F-doped Σ17(530)[001] symmetric tilt grain boundary in bcc W, GB solute coverage = 1.14 atoms nm⁻² by RPBE (remark: the same calculation in r2SCAN missed its lab check) → min. E_seg, E(most stable segregation site) − E(most stable site in bulk W) -2.79 eV